When an O atom (bonded to 3 In and 1 Zn; 3.76 Å from the defect) at interstitial H (charge +1; as a hydroxyl; nearest metals Zn at 2.3 Å, Zn at 2.4 Å, In at 2.5 Å, Zn at 2.5 Å and Zn at 2.6 Å) in a-InZnO (In:Zn = 1:2) is calculated with r²SCAN (remark: not checked against measurements; a learned potential made the glass; without the cell's charged background, about 0.2 eV higher per unit of positive charge; with the core hole its sign may differ), the initial-state ΔBE(O 1s) vs. the O mean in the defect-free film is 0.00 eV and the change in the atom's initial-state O 1s binding energy on introducing the defect is 0.01 eV. When a P atom (in a molecule with no bond to the surface; bonded to 3 O and C) of intact adsorbed BuPO3H2 on hydroxylated α-Al2O3 (0001) facet with bridge-bonded OH at a surface concentration of 15.3/nm² (adsorbate coverage of 0.73 per nm²) is calculated with PBEsol ΔSCF on r2SCAN+rVV10 geometries (remark: not checked against measurements), the core-level P 2p3/2 binding-energy shift (relative to P bonded to 3 O and C in gaseous BuPO3H2) is -1.72 eV. When the Y_Hf–Nb_Hf complex in monoclinic hafnium oxide in P21/c, No. 14 (charge -1, spin 1/2, about C1 symmetry, nucleus: Hf with 7 O at 2.06 to 2.25 Å, 3.44 Å from the atom with the most spin) is calculated with r2SCAN on HSE06 geometries, the Voronoi atomic spin population ρ is 0.006 electrons. When the band of the antisymmetric deformation of CH3 bonded to Si (mixed with the umbrella of CH3 bonded to N; 7 modes per cell) at the reacting site before the step SiMe3* → SiMe2* + Me* (earlier: SiMe3(NMe2) dissociates at its bond to NMe2) on bare Al(111) (1.1 nm² cell) is calculated with r2SCAN+rVV10 (remark: not checked against measurements), the infrared intensity I_⊥ (per cell, field perpendicular to the surface plane) is 2.3 km/mol. We ran r2SCAN+rVV10 on the etch step (*Ge)2(*SiCl)GeCl + Cl(g) → Ge-Cl-Si, with the radical bridging the two atoms whose bond has parted (Cl• breaking the Ge-Si dimer bond, from the Ge side) on 2×1-reconstructed Si0.5Ge0.5(100) surface, one Cl per dimer atom (site Ge initially bonded to Cl (2.16 Å), Ge (2.44 Å), Ge (2.45 Å) and Si (2.47 Å), 1.22 nm² cell) (remark: not checked against measurements; its electronic state is in doubt; one random arrangement of the alloy; other bonds change too; without the halogen atom's spin-orbit coupling) and found that its ΔE_rxn (separated reactants → product) is -1.53 eV. When an O atom (of a hydroxyl; neighbours Ga at 1.89 Å (which has 4 O), Ga at 2.00 Å (5 O); H at 0.967 Å; 0.97 Å from the defect) at interstitial H (charge +1; as a hydroxyl; nearest metals Ga at 2.5 Å, Ga at 2.5 Å, Ga at 2.7 Å, Ga at 2.8 Å and Ga at 3.1 Å) in a-InGaO (In:Ga = 1:5) is calculated with r2SCAN with half a core hole (remark: such values missed their lab check; a learned potential made the glass), the defect-induced shift of the same atom's O K-edge onset is 1.79 eV and the O K-edge XAS centroid shift vs. the same atom in the defect-free structure is 1.16 eV. When strontium and tungsten co-doped tetragonal-phase Hf0.5Zr0.5O2 (P42/nmc), at 6.25% and 6.25% of cation sites, respectively (fully relaxed, single Hf14Zr14Sr2W2O64 SQS) is calculated with HSE06 (remark: not checked against measurements; the tetragonal cell is distorted, and is tetragonal only on average), the average high-frequency dielectric constant ε_∞ is 4.51. When Na solute atom in the [001]-tilt Σ5 (210) symmetric grain boundary of bcc Mo (one impurity atom per 0.89 nm²) is calculated with r²SCAN (remark: only its sign was checked against measurements), the change in ideal work of separation per segregant atom, Rice-Wang thermodynamic model, segregant remaining at its as-fractured site (negative if embrittling) is -1.92 eV and the change in work of separation per unit area (solute left in its as-cleaved position) is -0.35 J/m^2.